DFT results

compound & symmetry & system & functional & result \\
\hline
LiFeSiO$_4$ & Pc, no. 7 & sodium dopant on a lithium site, 1 of 4 replaced & PBEsol+DMFT & maximum long-time d-shell magnetic moment in the paramagnetic phase 4.709 μ_B; maximum short-time (τ = 0) d-shell moment 4.736 μ_B \\
Ga$_6$TeSe$_2$S$_3$ & P3m1, no. 156 & cadmium dopant on a gallium site (site 3 of 6), 1 of 18 replaced & r²SCAN+D3(BJ) & calculated max. energy gap near E$_F$ 0.709 eV; calculated energy gap between occupied and unoccupied states 0.000 eV \\
BaRuIrGe$_2$ & I-4m2, no. 119 & - & PET-OMat-S (machine-learned potential) & lowest zone-center optical phonon frequency (negative if imaginary) 87.87 cm⁻¹ \\
IrGa2 & P-62m & neutral Ga vacancy (13-fold site), 27-atom cell & r²SCAN & density of states N(E) averaged over approximately E$_F$ ± 0.4 eV 0.307 states/eV per atom \\